With r2SCAN meta-GGA, we obtain for a neutral Mg vacancy in Mg2Ni3Pt [R-3m] a total magnetic moment change ΔM upon vacancy formation of 0.24 Bohr magnetons.
With r²SCAN+rVV10, we obtain for the neutral Bi vacancy (V_Bi) in bismuthinite (bismuth sulphide) [Pnma, no. 62] a total magnetic moment change ΔM upon vacancy formation of 1 Bohr magnetons.
With r2SCAN meta-GGA, we obtain for a neutral O vacancy in AgMg6AlSn8(BO3)16 [R-3] a total magnetic moment change ΔM upon vacancy formation of 0.00 Bohr magnetons.
Calculations on the neutral O vacancy (V_O) in CoZrO4 [P2/c, no. 13] with r2SCAN meta-GGA yield a total magnetic moment change ΔM upon vacancy formation of 2 Bohr magnetons.
With r2SCAN meta-GGA, we obtain for a neutral N vacancy in MgSc3ZrN5 [Cm] a total magnetic moment change ΔM upon vacancy formation of 0.00 Bohr magnetons.
Calculations on the neutral Se vacancy (V_Se) in LiSr4AgAs2Se2 [Pmmn, no. 59] with HSE06 hybrid DFT yield a total magnetic moment change ΔM upon vacancy formation of 0.00 Bohr magnetons.
Calculations on the neutral Mg vacancy (V_Mg) in Mg2PtSi [P6_3/mmc, no. 194] with r2SCAN meta-GGA yield a total magnetic moment change ΔM upon vacancy formation of 0.00 Bohr magnetons.
With r2SCAN meta-GGA, we obtain for the neutral In vacancy (V_In) in Y19Ir4In17 [P4/m, no. 83] a total magnetic moment change ΔM upon vacancy formation of -0.48 Bohr magnetons.
Calculations on a neutral Al vacancy in B2 PtAl [Pm-3m] with r2SCAN meta-GGA yield a total magnetic moment change ΔM upon vacancy formation of 0.00 Bohr magnetons.
With r²SCAN+rVV10, we obtain for a neutral Ba vacancy in Ba2PdH4 [Pnma] a total magnetic moment change ΔM upon vacancy formation of 0.00 Bohr magnetons.
With r²SCAN+U, we obtain for the neutral Ti vacancy (V_Ti) in Al3TiO6 [P1, no. 1] a total magnetic moment change ΔM upon vacancy formation of 0.00 Bohr magnetons.
Calculations on the neutral In vacancy (V_In) in Mn2InN [R-3m, no. 166] with r2SCAN meta-GGA yield a total magnetic moment change ΔM upon vacancy formation of 0.44 Bohr magnetons.